transition-state theory on RPBE//r²SCAN+rVV10 predicts that the reaction O-B(NMe2)2* + H2O → O-B(NMe2)(OH)* + HNMe2 (co-reactant's ligand exchange; following O-H* + B(NMe2)3 → O-B(NMe2)2* + HNMe2; the grafted B is bonded to one O of the surface) on α-cristobalite SiO2(101) with 4.9 single silanols per nm² (1.63 nm² cell) (remark: r2SCAN+rVV10 missed its lab check on barriers; a lower path may exist) has a log10(r/s⁻¹) per free site from the gas at 1 Torr and 100 °C of -4.7, a log10(r/s⁻¹) per free site from the gas at 1 Torr and 200 °C of -3.4, a log10(r/s⁻¹) per free site from the gas at 1 Torr and 300 °C of -2.5, a log10(r/s⁻¹) per free site from the gas at 1 Torr and 400 °C of -1.9, a log10 k for the surface reaction of the adsorbed reactant (k in s⁻¹, 100 °C) of 0.7 and a log10 k for the surface reaction of the adsorbed reactant (k in s⁻¹, 200 °C) of 3.1.

DD-r²SCAN predicts that As on Ga's site next to Mg on Ga's site in zinc-blende GaAs (F-43m) (in its lowest form at each charge) has a minimum eigenvalue of the elastic dipole tensor P(q = +1), electron chemical potential at the VBM (positive for a defect that expands the host) of 5.2 eV, a second-largest principal value of the elastic dipole tensor Pij at q = +1 with the Fermi level at the valence band edge (positive sign for expansion) of 5.6 eV and a P_max(q = +1, EF = E_VBM), largest eigenvalue of the elastic dipole tensor (positive = expansion) of 5.6 eV.

RPBE//r²SCAN+rVV10 predicts that the removal of one surface atom as Mo(g) on initially bare Mo(100), after adsorbing 5.1 Br per nm² (0.79 nm² cell) (remark: not checked against measurements; an upper bound; r2SCAN+rVV10's magnetism here may be an artefact) has an E_removal (easiest site found, any ligands from the surface) of 5.94 eV.

r²SCAN predicts that Ge substituting for Zr in amorphous ZrB2 (mean over sites) (remark: a learned potential made the glass) has an atoms-in-molecules (AIM) charge on Ge of -0.03 e, a V_Bader(Ge) of 16.6 Å^3, a μ(Ge) of 0 Bohr magnetons and a d_min(Ge–X), X = any neighbouring atom of 2.19 angstrom.

RPBE//r²SCAN+rVV10 gives the etch step *AlF + HF(g) → *AlF-F + H (on 1 O) (HF splitting its H-F bond; once the site has reacted with 1 HF) on clean amorphous Al2O3 surface (at a site with one Al that starts bonded to F at 1.66, O at 1.71, O at 1.79 and O at 1.83 Å, 1.11 nm² cell) (remark: not checked against measurements; one patch of a glass that a learned potential made) a pre-reaction adsorption energy (negative = favorable) of -0.49 eV and an E(product) − E(separated reactants) of -0.75 eV.

rev-vdW-DF2 gives the band of the symmetric C-H stretch of CH2 bonded to C and Ir (one mode per cell) at the reacting site after the step Ru(EtCp)2 → C14H17Ru* + H* (Ru(EtCp)2 dissociates at a C-H bond of an ethyl's CH3) on clean Ir(111) (1.0 nm² cell) (remark: the product may have lower forms) a ⟨d⟩ of the stretching bonds of 1.105 angstrom.

transition-state theory with Eckart tunneling on ωB97M-V//ωB97X-D3(BJ) gives the gas-phase oxidative addition IrCl(CO)3 + CH3CH2I → Ir(C2H5)ClI(CO)3 (remark: this method missed its lab check on rates; may be far slower at low pressure; backside and radical paths weren't searched) a log₁₀ reaction probability per collision (100 °C, high-pressure limit) of -26.0, a log₁₀ reaction probability per collision (200 °C, high-pressure limit) of -21.7, a log₁₀ reaction probability per collision (300 °C, high-pressure limit) of -18.9 and a log₁₀ reaction probability per collision (400 °C, high-pressure limit) of -16.9.

CCSD(T)//ωB97X-D3(BJ) gives the gas-phase dissociative electron attachment e⁻ + CoCp(PH3) → CoCp⁻ + PH3 (remark: not checked against measurements; some of this molecule's thresholds have a large triples correction; a structure keeps a stray imaginary mode) a 0 K thermochemical limit for the reaction of 0.81 eV.

HSE06 on r²SCAN geometries gives a Zn atom (bonded to 4 O; to 5 O without the defect; 2.87 Å from the defect) at an O vacancy with one H 2.9 Å away (charge -1; as H on metal; the missing O was bonded to 1 In and 3 Zn; the metals nearest to the vacant site are Zn at 1.5 Å, Zn at 1.6 Å, Zn at 1.9 Å, In at 2.7 Å and In at 2.9 Å) in non-crystalline In-Zn oxide of metal composition In:Zn = 1:2 (remark: such values missed their lab check; a learned potential made the glass; metals trap two of the electrons, and in HSE06 such forms are almost never as stable as charge +1) a ⁶⁷Zn NQCC (C_Q) of -19.2 MHz.

r²SCAN gives a complex of a Sc atom occupying a Hf lattice site and a Nb atom occupying a Hf lattice site (Sc(Hf)–Nb(Hf)) in monoclinic HfO2 (charge 0) (remark: such values missed their lab check, which had only other elements) a Hf 4f initial-state CLS (binding-energy scale, perfect-crystal reference) of one atom at a distance of 3.1 Å from the defect centre of 0.09 eV.

B3LYP-D4/C-PCM gives the breaking of the Si-Ge bond in a cluster model of SiGe, SiH2(OH)-Ge(SiH3)3, on reaction with F⁻ in the aqueous phase (3 further explicit waters, etchant at 1 mol/L, associative path) (remark: this method missed its lab check; ωB97M-V's barriers for Ge and SiGe are far above those from measured etch rates) a G(top) − G(bottom) at 25 °C for the two points that set the ωB97M-V barrier of 51.5 kJ mol⁻¹.

RPBE//rev-vdW-DF2 predicts that CH3CH2I* → CH3CHI* + H* on Rh(111) precovered with 5.0 I/nm² (1.01 nm² cell) (remark: the reactant is unbound in this method, so this means little) has an Ea from the adsorbed reactant of 1.51 eV.